## solid Ru(C6H8)(C6H6) (C6H8 has SMILES C1=CCCC=C1), P212121 molecular crystal, primitive cell of 4 formula units
rev-vdW-DF2 results
average Ru-C bond distance: 2.204 Å
shortest intermolecular d(H···H): 2.09 Å
closest intermolecular C···H contact: 2.73 Å
shortest intermolecular d(C···C): 3.56 Å
closest intermolecular Ru···C contact: 4.25 Å

## a-InGaZnO$_{4}$ obtained at a quenching rate of 3 K ps⁻¹, O atom (bonded to 1 In, 1 Ga and 1 Zn at 1.81 to 2.09 Å), quenched sample no. 1, free of defects
r2SCAN meta-GGA results
remark: such values missed their lab check; a learned potential made the glass
NQCC C_Q for ¹⁷O: 5.02 MHz
electric-field-gradient (EFG) asymmetry η: 0.57